Calculated properties

[PBE] O3Pb2Sn (P2_1/m), neutral copper interstitial, 24-atom cell: theoretical E_LUMO − E_HOMO = 0.000 eV
[HSE06@PBE] Ge2In2O7 (Fd-3m), neutral oxygen-site vacancy (4-fold site), 44-atom cell: theoretical E_LUMO − E_HOMO = 2.461 eV